DFT results

Q: What does MACE-MPA-0 (machine-learned potential) give for Al5CuTi4 [P-6m2] (remark: without LO-TO splitting)?
A: The top optical phonon is 265 cm⁻¹.

Q: What does r2SCAN give for CdTaN2 [P4/mmm]?
A: The density of states within about 0.2 eV of the Fermi level is 0.243 states/eV per atom, the mean Fermi velocity is 6.948 10⁵ m/s, the Drude plasma energy (mean over directions) is 5.532 eV, the Drude plasma energy (in the basal plane) is 5.983 eV, the Drude plasma energy (along c) is 4.497 eV and the resistivity times mean free path, ρλ (mean over directions) is 12.50 10⁻¹⁶ Ω m².